ZrNb$_{7}$ intermetallic (space group Im$\bar{3}$m) by DFT (r2SCAN) → crystal density 8.30 g/cm3, E$_{hull}$ (compound itself excluded from the hull) 60 meV atom⁻¹, cohesion energy 6.28 eV/atom, N(E$_{F}$) 1.50 per eV per atom
Ba$_{3}$Sr$_{2}$Ge$_{3}$ (barium strontium germanide) (space group Ima2) by DFT (r2SCAN) → degree of current spin polarization (negative when minority-spin dominated) 0.0 %, lowest intraband plasma frequency over all polarization directions 0.76 eV, plasma frequency maximized over polarization directions 1.81 eV, ρλ product 67.8 10⁻¹⁶ Ω m², ρλ along the best axis 49.6 10⁻¹⁶ Ω m², resistivity–mean free path product along the least favorable axis 213.0 10⁻¹⁶ Ω m²
AlAsO4 (space group P3121) by r2SCAN+rVV10 → theoretical energy gap 5.00 eV
Li2PdPt (space group P-6m2), wavelength: 633, thickness: 10 by PBE, from the optical spectrum → Drude plasma frequency 6.35 eV